First-principles data

We ran r²SCAN on Pt3Re (space group R-3m) and found that its formation energy per atom is -0.1 eV atom⁻¹. We ran r²SCAN on TcMgSi62 (space group R3m) and found that its formation energy per atom is 0.1 eV atom⁻¹. We ran r²SCAN on RuTi35Hf12 (space group Pm) and found that its formation energy per atom is 0.0 eV atom⁻¹. When Ca3GeSe2S2 (space group P3_1) is calculated with r2SCAN+rVV10, the formation energy per atom is -1.8 eV atom⁻¹.